r2SCAN+U predicts that AsNi₃O₈V (#12) (at 300 K) has a phonon frequency below which 50% of the heat is carried for a grain size of 100 nm of 94 cm⁻¹ and a phonon frequency below which 90% of the heat is carried for a grain size of 100 nm of 194 cm⁻¹. r2SCAN gives BiCr₂GaS₆ (#11) (at 300 K) a phonon frequency below which 50% of the heat is carried for a grain size of 100 nm of 92 cm⁻¹ and a phonon frequency below which 90% of the heat is carried for a grain size of 100 nm of 173 cm⁻¹.